Within r²SCAN, the (100) surface of BiPdSe (space group P213) (ending in BiSe over Pd) is found to have a tensile surface stress τ averaged over in-plane directions of 1.2 N/m.
Within r²SCAN, a (103)-oriented surface of orthorhombic HfNb2C2 (space group Immm, no. 71) (outermost layer Nb, subsurface HfC2) is found to have a tensile surface stress τ averaged over in-plane directions of 3.1 N/m.
Within r2SCAN+rVV10, a (10-11)-oriented surface of rhombohedral InSbSe2 (space group R-3m, no. 166) (outermost layer a half-occupied layer of In, subsurface Se) is found to have a tensile surface stress τ averaged over in-plane directions of -0.1 N/m.
A (011)-oriented surface of triclinic LuV2O6 (space group P-1, no. 2) (outermost layer O, subsurface O, O and V) was studied in r2SCAN+U, where its tensile surface stress τ averaged over in-plane directions equals 0.8 N/m.
Within r²SCAN, the (100) surface of Ni5InP (space group P4/mmm) (ending in half a plane of Ni2In over Ni3P) is found to have a tensile surface stress τ averaged over in-plane directions of 1.5 N/m.
Within r2SCAN+rVV10, a (010)-oriented surface of orthorhombic Ge4TeSe3 (space group Pmn2_1, no. 31) (outermost layer 2 Ge, subsurface 2 Se) is found to have a tensile surface stress τ averaged over in-plane directions of 0.2 N/m.
A (001)-oriented surface of tetragonal Ti2Pt2GaBi (space group I-42d, no. 122) (outermost layer a half-occupied layer of Pt, subsurface Ti) was studied in r²SCAN, where its tensile surface stress τ averaged over in-plane directions equals 1.9 N/m.
Within r²SCAN, a (100)-oriented surface of monoclinic Ba3Bi2(PO4)4 (space group C2/c, no. 15) (outermost layer Ba, subsurface O) is found to have a tensile surface stress τ averaged over in-plane directions of -0.6 N/m.
Within r²SCAN, the (110) surface of PdSbSe (space group P213) (ending in Se over Pd2SbSe) is found to have a tensile surface stress τ averaged over in-plane directions of 0.7 N/m.
A (103)-oriented surface of tetragonal LaCo2Ge2 (space group I4/mmm, no. 139) (outermost layer Co, subsurface Ge) was studied in r²SCAN, where its tensile surface stress τ averaged over in-plane directions equals 0.2 N/m.
The (110) surface of L12 Cu3Al (space group Pm-3m) (ending in half a plane of CuAl over 2 Cu) was studied in r²SCAN, where its tensile surface stress τ averaged over in-plane directions equals 1.8 N/m.
A (100)-oriented surface of monoclinic YSc2 (space group C2/m, no. 12) (outermost layer Y, subsurface Sc) was studied in r²SCAN, where its tensile surface stress τ averaged over in-plane directions equals 1.2 N/m.
Within r²SCAN, a (010)-oriented surface of orthorhombic NdIrIn2 (space group Cmcm, no. 63) (outermost layer Nd, subsurface 2 In) is found to have a tensile surface stress τ averaged over in-plane directions of 1.1 N/m.
Within r²SCAN, a (130)-oriented surface of orthorhombic Hf3GaN (space group Cmcm, no. 63) (outermost layer Ga, subsurface Hf) is found to have a tensile surface stress τ averaged over in-plane directions of 2.5 N/m.
A (001)-oriented surface of orthorhombic SrMg2Ir (space group Cmcm, no. 63) (outermost layer Mg, subsurface SrIr) was studied in r²SCAN, where its tensile surface stress τ averaged over in-plane directions equals 1.1 N/m.
A (010)-oriented surface of monoclinic LuNiO3 (space group P2_1/c, no. 14) (outermost layer 2 O, subsurface Lu) was studied in r²SCAN, where its tensile surface stress τ averaged over in-plane directions equals 1.5 N/m.
Within r²SCAN, a (010)-oriented surface of triclinic KNp(SO4)2 (space group P-1, no. 2) (outermost layer O, subsurface O and K) is found to have a tensile surface stress τ averaged over in-plane directions of 1.1 N/m.
A (0001)-oriented surface of D019 WIr3 (outermost layer WIr3, subsurface WIr3) was studied in r²SCAN, where its tensile surface stress τ averaged over in-plane directions equals 4.9 N/m.
The (001) surface of K3Os(SO2)(CN)4·H2O (space group P-1) (ending in 2 K over 2 N) was studied in r2SCAN+rVV10, where its tensile surface stress τ averaged over in-plane directions equals -0.4 N/m.
A (01-12)-oriented surface of rhombohedral MgHgO2 (space group R-3m, no. 166) (outermost layer O, subsurface MgHg) was studied in r²SCAN, where its tensile surface stress τ averaged over in-plane directions equals 0.0 N/m.
A (110)-oriented surface of cubic Ti2C (outermost layer a half-occupied layer of Ti2C, subsurface Ti2C and Ti2C) was studied in r²SCAN, where its tensile surface stress τ averaged over in-plane directions equals 1.2 N/m.
A (100)-oriented surface of tetragonal Fe3B (space group I-4, no. 82) (outermost layer Fe, subsurface B) was studied in r²SCAN, where its tensile surface stress τ averaged over in-plane directions equals 2.1 N/m.
A (100)-oriented surface of orthorhombic MnB4 (space group Pnnm, no. 58) (outermost layer a half-occupied layer of Mn, subsurface B) was studied in r²SCAN, where its tensile surface stress τ averaged over in-plane directions equals 2.3 N/m.
Within r²SCAN, a (001)-oriented surface of tetragonal TbFe2Si2 (space group I4/mmm, no. 139) (outermost layer a half-occupied layer of Tb, subsurface Si) is found to have a tensile surface stress τ averaged over in-plane directions of 1.8 N/m.